Calculated properties

Crystal; Functional; Remark; Computed optical band gap (Tauc) [eV]
a-Sb30Ge8Se62; r2SCAN with HSE06's shift; "a learned potential made the glass; this method failed a lab check: Tauc gap, between like materials"; 1.60